Computed values

Task: estimate the WC result for a neutral vacant palladium site in PdRuV₆ (#200) (periodic cell with 32 atoms).
Answer: density of states within about 0.4 eV of the Fermi energy 1.081 states/eV per atom

Q: What does HSEsol give for a neutral vacant boron site in As₂BIn₂P (#44) (periodic cell with 30 atoms)?
A: The density of states within about 0.4 eV of the Fermi energy is 0.270 states/eV per atom.

Q: What does MS-PBEl give for Pt3In7 (Im-3m)?
A: The density of states within about 0.4 eV of the Fermi energy is 0.251 states/eV per atom.

Task: estimate the GFN1-xTB (tight binding) result for a neutral Pt vacancy (site 3 of 3) in Pt3ZrTeSe7 (P3m1) (36-atom cell).
Answer: density of states within about 0.4 eV of the Fermi energy 0.524 states/eV per atom

Q: What does r²SCAN give for a substitutional cobalt impurity at the tin site in A15 SnTa₃ (Co doping level: 12.5%)?
A: The density of states within about 0.4 eV of the Fermi energy is 0.965 states/eV per atom.

Q: What does GGA-PBEsol give for a substitutional cobalt impurity at the platinum site in F₆FrPt (#166) (sublattice concentration 1/4)?
A: The density of states within about 0.4 eV of the Fermi energy is 0.690 states/eV per atom, the spin polarisation in the vicinity of the Fermi level is -46.64 %, the total magnetic moment per cell is 4.999 μB and the maximum local spin moment is 1.289 μB.

Task: estimate the HISS result for a neutral vacant zirconium site (site 2 of 3) in C₃Sn₂Zr₅ (#2) (periodic cell with 30 atoms).
Answer: density of states within about 0.4 eV of the Fermi energy 0.274 states/eV per atom

Q: What does r²SCAN give for Co₄NbSc (#216)?
A: The density of states within about 0.4 eV of the Fermi energy is 1.213 states/eV per atom.

Q: What does LDA give for a neutral Sn-on-Ca antisite in Ca3CoIn3Sn2 (P-62m) (27-atom cell)?
A: The density of states within about 0.4 eV of the Fermi energy is 0.437 states/eV per atom.

Task: estimate the rev-vdW-DF2 result for a substitutional germanium impurity at the carbon site (site 3 of 3) in C₃NTa₆ (#146) (sublattice concentration 1/12).
Answer: density of states within about 0.4 eV of the Fermi energy 0.383 states/eV per atom

Task: estimate the HSEsol result for a neutral vacant palladium site (site 2 of 3) in Ca₄Pd₃Rh (#123) (periodic cell with 32 atoms).
Answer: density of states within about 0.4 eV of the Fermi energy 0.309 states/eV per atom

Q: What does HSE give for N₂NbY (#194) (remark: doubtful: the average over energy may be far from the value at the Fermi level itself, and can even change the other way)?
A: The density of states within about 0.4 eV of the Fermi energy is 0.009 states/eV per atom.

Task: estimate the GGA-PBEsol result for FeNi₉Pt₂ (#123).
Answer: density of states within about 0.4 eV of the Fermi energy 1.270 states/eV per atom, spin polarisation in the vicinity of the Fermi level -48.58 % and maximum local spin moment 2.869 μB

Task: estimate the GGA-PBEsol result for a substitutional silver impurity at the nickel site in BaGa₂Ni (#63) (sublattice concentration 1/8).
Answer: density of states within about 0.4 eV of the Fermi energy 0.564 states/eV per atom

Q: What does r²SCAN+SOC give for a substitutional magnesium impurity at the niobium site (11-fold site) in Nb₅Si₃ (#69) (sublattice concentration 1/20)?
A: The density of states within about 0.4 eV of the Fermi energy is 0.359 states/eV per atom.

Q: What does vdW-DF-cx give for Mo3B2 (P4/mbm)?
A: The density of states within about 0.4 eV of the Fermi energy is 0.530 states/eV per atom.

Q: What does OFR2 give for a substitutional arsenic impurity at the iridium site in pyrite IrO₂ (sublattice concentration 1/16)?
A: The density of states within about 0.4 eV of the Fermi energy is 0.558 states/eV per atom.

Q: What does HLE17 give for a substitutional arsenic impurity at the silicon site (next to 3 Ni and 6 Ta) in NiSiTa (#189) (As doping level: 16.7%)?
A: The density of states within about 0.4 eV of the Fermi energy is 0.705 states/eV per atom.

Task: estimate the r²SCAN result for a neutral hafnium antisite on the iron site in FeHfMgSc (#99) (periodic cell with 32 atoms).
Answer: density of states within about 0.4 eV of the Fermi energy 0.771 states/eV per atom

Task: estimate the GGA-PBEsol result for a neutral Ag-on-Pd antisite in LaPdAg2In4 (R-3m) (32-atom cell).
Answer: density of states within about 0.4 eV of the Fermi energy 0.402 states/eV per atom

Task: estimate the r²SCAN result for a substitutional cobalt impurity at the nickel site (site 2 of 2) in Al₅Ni₄Ti (#123) (sublattice concentration 1/16).
Answer: density of states within about 0.4 eV of the Fermi energy 0.511 states/eV per atom

Task: estimate the HSE12s result for a substitutional zinc impurity at the aluminum site in Al₂Mo₅Ti (#115) (Zn doping level: 12.5%).
Answer: density of states within about 0.4 eV of the Fermi energy 0.489 states/eV per atom

Task: estimate the HSE result for a substitutional niobium impurity at the titanium site in RhTi₂ (#139) (Nb doping level: 2.78%).
Answer: density of states within about 0.4 eV of the Fermi energy 0.342 states/eV per atom

Q: What does r²SCAN+SOC give for NiAuAgIn2 (P3m1)?
A: The density of states within about 0.4 eV of the Fermi energy is 0.484 states/eV per atom.